Calculated properties

crystal, space group, theory, valence-band spin splitting [meV], spin splitting ΔCB [meV]
Ag2BaCl8, "I422, no. 97", r²SCAN + spin-orbit coupling, 0.00, 0.00